compound	functional	remark	energy barrier for passing through the monolayer from its lowest-energy site [eV]
one Zr atom on defect-free freestanding single-layer 1H-MoSe₂	rev-vdW-DF2 on r2SCAN+rVV10 geometries	not checked against measurements; assumes that the spin changes freely; a lower state that displaces an atom of the sheet isn't counted	1.02
one Mo atom on free-standing monolayer 1H-MoTe2 with one Mo vacancy	RPBE on r2SCAN+rVV10 geometries	not checked against measurements; leaving the opening costs more	7.07
lone molybdenum atom on a free-standing one-layer GaSe membrane with one missing Se atom in the top face	RPBE on r2SCAN+rVV10 geometries	not checked against measurements; the top is a crossing of two electronic states; leaving the opening costs more	3.87
one Mg atom on free-standing monolayer GaSe with one Se vacancy in the upper face	HSE06+rVV10 on r2SCAN+rVV10 geometries	not checked against measurements; leaving the opening costs more	1.90
one Ir atom on free-standing pristine monolayer GaSe	rev-vdW-DF2 on r2SCAN+rVV10 geometries	not checked against measurements; may not be converged; assumes that the spin changes freely	3.81
one Sc atom on a free-standing 1H-WSe₂ sheet with an isolated W vacancy	r2SCAN+rVV10	not checked against measurements; leaving the opening costs more	4.66
one Mo atom on free-standing pristine monolayer 1H-WSe₂, at 4% biaxial tension	HSE06+rVV10 on r2SCAN+rVV10 geometries	not checked against measurements; may not be converged; assumes that the spin changes freely	3.21
one Ru atom on free-standing pristine monolayer 1H-MoS₂, at 6% biaxial tension	HSE06+rVV10 on r2SCAN+rVV10 geometries	not checked against measurements; may not be converged; assumes that the spin changes freely	1.50
one Re atom on substrate-free graphene with a hexagonal six-atom vacancy whose 6 undercoordinated edge atoms are exchanged for O	HSE06+rVV10 on r2SCAN+rVV10 geometries	not checked against measurements; a lower state that displaces an atom of the sheet isn't counted	2.13
one Cu atom on a free-standing 1H-TaS₂ sheet with an isolated Ta vacancy	rev-vdW-DF2	not checked against measurements; leaving the opening costs more	0.73
one Mo atom on a free-standing h-BN sheet, one layer thick, with a 21.8° grain boundary built from 5-7 dislocation cores with N-N bonds	r2SCAN+rVV10	not checked against measurements; the highest hop lies on one face, not in the crossing	2.33
one Ir atom on a perfect hexagonal SiO₂ bilayer sheet without a substrate	HSE06+rVV10 on r2SCAN+rVV10 geometries	not checked against measurements; the top is a crossing of two electronic states; assumes that the spin changes freely	1.22
lone cobalt atom on a free-standing one-layer InSe membrane with one missing Se atom in the top face	RPBE on r2SCAN+rVV10 geometries	not checked against measurements	2.00
one Sn atom on a free-standing 1H-WSe₂ sheet with an isolated W vacancy	r2SCAN+rVV10	not checked against measurements; assumes that the spin changes freely; leaving the opening costs more	2.18
one hafnium atom on an unsupported 1T-PtSe₂ monolayer with two selenium vacancies, one on each side, at the closest possible distance	r2SCAN+rVV10	not checked against measurements; a lower state that displaces an atom of the sheet isn't counted	1.12
one Ir atom on defect-free freestanding single-layer 1H-NbS₂	r2SCAN+rVV10 on rev-vdW-DF2 geometries	not checked against measurements; noisy, as this method makes the sheet falsely magnetic	3.25
V/1H-NbS₂ free-standing monolayer with one S2 double vacancy, both S atoms of a column removed (one V atom)	r2SCAN+rVV10 on rev-vdW-DF2 geometries	not checked against measurements; noisy, as this method makes the sheet falsely magnetic; a lower state that displaces an atom of the sheet isn't counted; a site away from the opening is lower	2.33
single Ag adatom on suspended graphene containing a triple vacancy	rev-vdW-DF2 on r2SCAN+rVV10 geometries	not checked against measurements; leaving the opening costs more	0.78
one Al atom on a free-standing h-BN sheet, one layer thick, with a 21.8° grain boundary built from 5-7 dislocation cores with N-N bonds	HSE06+rVV10 on r2SCAN+rVV10 geometries	not checked against measurements; the highest hop lies on one face, not in the crossing	2.46
isolated Ni atom on free-standing monolayer 1H-MoS₂ containing a tilt grain boundary of misorientation angle 21.8° made of 5- and 7-membered rings with S-S homoelemental bonds	HSE06+rVV10 on r2SCAN+rVV10 geometries	not checked against measurements; leaving the opening costs more	1.45
single Ni atom on a pristine 2D GaS sheet, one monolayer thick and freestanding	r2SCAN+rVV10	not checked against measurements	1.78
one Cr atom on a free-standing 1H-MoTe₂ sheet with an isolated Mo vacancy	RPBE on r2SCAN+rVV10 geometries	not checked against measurements; leaving the opening costs more	4.69
one Fe atom on a free-standing 1H-MoTe₂ sheet with an O impurity on one Te site of the upper surface	RPBE on r2SCAN+rVV10 geometries	not checked against measurements; assumes that the spin changes freely	1.06
single V atom on a pristine 2D GaSe sheet, one monolayer thick and freestanding	HSE06+rVV10 on r2SCAN+rVV10 geometries	not checked against measurements; the highest hop lies on one face, not in the crossing	1.41
single Ga adatom on suspended graphene containing a triple vacancy	rev-vdW-DF2 on r2SCAN+rVV10 geometries	not checked against measurements; the path didn't fully converge; leaving the opening costs more	1.51
one Ta atom on free-standing monolayer 1T-SnS2 with two S vacancies, one in each face and as close as they can be	r2SCAN+rVV10	not checked against measurements; a lower state that displaces an atom of the sheet isn't counted	1.25
one V atom on free-standing pristine monolayer 1T-PtSe2	HSE06+rVV10 on r2SCAN+rVV10 geometries	not checked against measurements	1.32
isolated Sn atom on a suspended pristine 1T-PtS₂ monolayer	RPBE on r2SCAN+rVV10 geometries	not checked against measurements	2.92
one Sc atom on defect-free freestanding single-layer 1H-MoTe₂	rev-vdW-DF2 on r2SCAN+rVV10 geometries	not checked against measurements; assumes that the spin changes freely	2.42
Al/1H-MoTe₂ free-standing monolayer with one Te2 double vacancy, both Te atoms of a column removed (one Al atom)	rev-vdW-DF2 on r2SCAN+rVV10 geometries	not checked against measurements; may not be converged; leaving the opening costs more	0.95
one Ir atom on a free-standing 1H-MoSe₂ sheet with an O impurity on one Se site of the upper surface	rev-vdW-DF2 on r2SCAN+rVV10 geometries	not checked against measurements	1.58
one Ti atom on defect-free freestanding single-layer 1H-WSe₂	HSE06+rVV10 on r2SCAN+rVV10 geometries	not checked against measurements; the highest hop lies on one face, not in the crossing; assumes that the spin changes freely; a lower state that displaces an atom of the sheet isn't counted	1.23